ωB97X-D3(BJ) predicts that gaseous Zn(dmp)2 (name: bis(3-dimethylaminopropyl)zinc) has a central atom–ligand distance d(Zn–C) of 2.007 Å, a central atom–ligand distance d(Zn–N) of 2.305 Å, a C-Zn-C bond angle of 161 deg, a minimum C-Zn-N angle of 86 deg, a widest angle at zinc between Zn–C and Zn–N bonds of 106 deg and a N-Zn-N bond angle of 107 deg.
r2SCAN on r2SCAN+rVV10 geometries gives a surface Hf atom (bonded to 6 O, and to O of the adsorbate; 1.5 Å below the adsorbate-free surface's top heavy atom) beside the adsorbed product of the step O-HfBr3* + H2O → O-HfBr2(OH)* + HBr (earlier: HfBr4 binds at O-H and loses Br as HBr) on HfO2(-111) (monoclinic, hydroxylated, 2.3 terminal OH nm⁻² + 2.3 bridging OH nm⁻²) (adsorbate coverage of 0.76 per nm²) (remark: the product may have lower forms) a Bader atomic charge q(Hf) in the electronic ground state of 2.66 e and a Bader charge on Hf in the core-hole state, including the charge of the hole of 2.79 e.
PBEsol on r2SCAN geometries predicts that one impact of a neutral 5 eV Cl atom on NH2- and NH-containing a-Si3N4 in a rearranged atomic configuration (incident along the normal, aimed at a point 0.1 Å from the highest Si atom, on a line that passes 0.60 Å from H 0.7 Å above the top and 0.66 Å from N at the top, slab at 0 K, at the moment of the greatest force on the projectile) (remark: not checked against measurements; one trajectory, not a mean; a learned potential made the glass) has a relative potential energy (reference: substrate at rest, projectile far from the surface) of 2.18 eV.
LAK on r2SCAN geometries gives an O atom (bonded to 2 In and 2 Zn; 3.41 Å from the defect) at interstitial H (charge -1; as a hydroxyl; nearest metals In at 2.5 Å, In at 2.5 Å, In at 2.7 Å, Zn at 2.8 Å and In at 2.9 Å) in amorphous In-Zn oxide (In:Zn = 1:1) (remark: such values missed their lab check; a learned potential made the glass; it may ionize in a larger cell; metals trap two of the electrons, and in HSE06 such forms are almost never as stable as charge +1) a ¹⁷O quadrupole coupling C_Q (eQV_zz/h) of 4.25 MHz.
r2SCAN on HSE06 geometries predicts that Ti_i in zinc-blende GaAs (F-43m) (charge +2, spin 1, about C3v symmetry, nucleus: As with 4 Ga at 2.48 to 2.52 Å and 1 Ti at 2.87 Å, 2.87 Å from the atom with the most spin, mean of 3 alike) (remark: the isotropic part lacks core polarization; in a test radical the isotropic part was over 25% off the all-electron value) has an isotropic hyperfine coupling to arsenic-75 of 13.4 MHz and a b(⁷⁵As) (anisotropic hf term, A∥ = a + 2b) of 12.0 MHz.
r2SCAN+rVV10 gives the band of the Ru-C stretch of CH2 bonded to C and Ru (mixed with the skeletal bend at C bonded to three C and Ru; 2 modes per cell) at the reacting site after the step O-H* + Ru(EtCp)(dmpd) → O-Ru(dmpd)* + EtCpH (dmpd = 2,4-dimethylpentadienyl) on α-cristobalite SiO2(101) with 4.9 single silanols per nm² (1.6 nm² cell) (remark: such values missed their lab check in r2SCAN+rVV10; the product may have lower forms) an ω_harm (intensity-weighted mean) of 485 cm^-1 and a harmonic wavenumber with deuterium substituted for hydrogen of 453 cm^-1.
one-shot HSE06 on r2SCAN+rVV10 orbitals and geometries gives a free-standing (101) film of 8 cation layers cut from non-polar orthorhombic (Pbcn) Hf0.5Zr0.5O2 (indexed on a 4.9 × 5.7 × 5.2 Å cell, Hf and Zr in alternate planes, with 2 H2O taken up on each face per 41 Å² cell) (remark: not checked against measurements; it may have no barrier to the lower form; sensitive to the arrangement of H; only metastable; the k-mesh can miss a band edge) an EA (bulk band edge, higher-vacuum-level surface) of 1.45 eV and an E_vac − E_CBM(bulk) at the face with the lower vacuum level of 1.33 eV.
optB88-vdW//rev-vdW-DF2 gives MoO2F2(ads) → MoO2F(ads) + F(ads) on Mo(110) at an Al precoverage of 14.3 nm⁻² (1.12 nm² surface supercell) (remark: the same calculation in rev-vdW-DF2 missed its lab check on clean surfaces' barriers; an adsorbed state may be short-lived; it may split as it lands) a reaction barrier measured from the adsorbed reactant of 0.01 eV.